Computed values

GGA-PBEsol run on VNiI2F in C2/m finished: avg. NN distance at the Ni site (4 neighbors) = 2.578 Å
LDA run on Ti2NiCu in P21/m finished: avg. NN distance at the Ni site (4 neighbors) = 2.470 Å